Within rev-vdW-DF2, a neutral La-on-Ni antisite (6-fold site) in LaZrNi8B2 (P6/mmm) (36-atom cell) is found to have an average DOS within approximately ±0.4 eV of the Fermi level of 0.575 states/eV per atom.
Within LDA, a cadmium-on-magnesium substitution (next to 4 Au, 4 Ir and 6 Mg) in tetragonal Mg3IrAu2 (P4/mmm) (1-in-12 replacement) is found to have an average DOS within approximately ±0.4 eV of the Fermi level of 0.301 states/eV per atom.